Computed values

reduced-density amorphous InGaZnO4 (ρ = 4.75 g cm⁻³), O atom (bonded to 2 In and 1 Zn; 3.62 Å from the defect) at interstitial H (charge -1; as a hydroxyl; nearest metals Zn at 2.3 Å, In at 2.6 Å, In at 2.7 Å, In at 2.8 Å and Ga at 2.9 Å) | r²SCAN (remark: not checked against measurements; a learned potential made the glass; metals trap two of the electrons, and in HSE06 such forms are almost never as stable as charge +1; includes a lasting rearrangement of the glass; without the cell's charged background, about 0.2 eV higher per unit of positive charge; with the core hole its sign may differ) | initial-state O 1s binding-energy shift (relative to its element's mean in the defect-free film): -0.33 eV | initial-state O 1s binding-energy shift (relative to the same atom without the defect): 0.00 eV